Computed values

We ran LAK on r2SCAN geometries on an O atom (bonded to 1 In and 3 Zn at 1.93 to 2.31 Å) in amorphous InGaZnO4 of low density (5.24 g/cm³) (defect-free, quenched sample 8) (remark: such values missed their lab check; a learned potential made the glass) and found that its ¹⁷O quadrupolar coupling constant C_Q is 1.57 MHz.